Calculations on ordered Sr0.5Ca0.5Sc2O4 [Amm2] (lattice parameters set to SrCaY4O8 values) with PBEsol yield a calculated minimum direct band gap of 3.057 eV.
Calculations on Bi2AcLi2K [P-3m1] with TASK yield an electron band mass of 0.61 mₑ.